{"formula": "alpha-quartz SiO2", "sg": "P3221", "case": "Ga on Si's site next to Zr on Si's site, net spin 1 μB at charge 0 and 0 μB at charge -1", "xc": "DFT (r2SCAN)", "remark": "the pair isn't bound at some charges", "ΔQ (0/-1) [amu^½ Å]": 3.79, "peak atomic displacement for the 0/-1 charge-state pair [Å]": 0.41}
{"formula": "ordered Hf₀.₅Zr₀.₅O₂", "sg": "No. 7", "case": "point defect Au_{Hf}, net spin 0 μB at charge +1 and 1 μB at charge 0", "xc": "HISS", "ΔQ (+1/0) [amu^½ Å]": 4.58, "peak atomic displacement for the +1/0 charge-state pair [Å]": 0.56}
{"formula": "aluminum nitride (AlN)", "case": "point defect Sb_{N}, net spin 1 μB at charge +5 and 0 μB at charge +4, in a metastable form at charge +4", "xc": "HISS", "remark": "one charge is never the lowest (negative U); the spin is unsure; an unsure charge correction", "ΔQ (+5/+4) [amu^½ Å]": 7.41, "peak atomic displacement for the +5/+4 charge-state pair [Å]": 0.70}
{"formula": "gallium nitride (GaN)", "case": "(V_{Ga}–Ge_{Ga}) defect complex, net spin 3 μB at charge +1 and 2 μB at charge 0", "xc": "hybrid DFT (HSE06)", "remark": "the spin is unsure", "ΔQ (+1/0) [amu^½ Å]": 1.80, "peak atomic displacement for the +1/0 charge-state pair [Å]": 0.16}
{"formula": "silicon (Si)", "case": "(In_{Si}–Ge_{Si}) defect complex, net spin 1 μB at charge 0 and 0 μB at charge -1", "xc": "hybrid DFT (HSE06)", "ΔQ (0/-1) [amu^½ Å]": 1.30, "peak atomic displacement for the 0/-1 charge-state pair [Å]": 0.08}
{"formula": "β-silicon nitride", "case": "(Si_{N}–Al_{Si}) defect complex, on the N site with 3 Si neighbours at a mean 1.73 Å, net spin 0 μB at charge +2 and 1 μB at charge +1", "xc": "HISS", "remark": "it has rearranged away from the named sites; one charge is never the lowest (negative U)", "ΔQ (+2/+1) [amu^½ Å]": 4.57, "peak atomic displacement for the +2/+1 charge-state pair [Å]": 0.56}
{"formula": "α-aluminum oxide", "sg": "No. 167", "case": "point defect C_{O}, net spin 1 μB at charge -1 and 0 μB at charge -2, in a metastable form at charge -1", "xc": "hybrid DFT (HSE06)", "ΔQ (-1/-2) [amu^½ Å]": 1.56, "peak atomic displacement for the -1/-2 charge-state pair [Å]": 0.12}
{"formula": "4H-silicon carbide", "sg": "No. 186", "case": "(Cl_{C}–C_{Si}) defect complex, on the hexagonal site of C and the quasi-cubic site of Si, net spin 1 μB at charge 0 and 0 μB at charge -1", "xc": "hybrid DFT (HSE06)", "remark": "the same atoms are lower as another defect; depends on the cell's size", "ΔQ (0/-1) [amu^½ Å]": 1.04, "peak atomic displacement for the 0/-1 charge-state pair [Å]": 0.14}
{"formula": "monoclinic HfO2", "sg": "P21/c", "case": "C on O's site next to Sn on Hf's site, on the O site with 4 Hf neighbours at a mean 2.20 Å, net spin 2 μB at charge 0 and 1 μB at charge -1, in a metastable form at charge 0", "xc": "DFT (r2SCAN)", "remark": "one charge is never the lowest (negative U)", "ΔQ (0/-1) [amu^½ Å]": 2.51, "peak atomic displacement for the 0/-1 charge-state pair [Å]": 0.10}
{"formula": "IGZO (InGaZnO₄)", "sg": "No. 10", "case": "(N_{O}–Li_{Zn}) defect complex, with its cations ordered, on the O site with 2 Ga + 2 Zn neighbours at a mean 2.03 Å, net spin 1 μB at charge +1 and 0 μB at charge 0", "xc": "HISS", "remark": "one charge is never the lowest (negative U)", "ΔQ (+1/0) [amu^½ Å]": 3.43, "peak atomic displacement for the +1/0 charge-state pair [Å]": 0.25}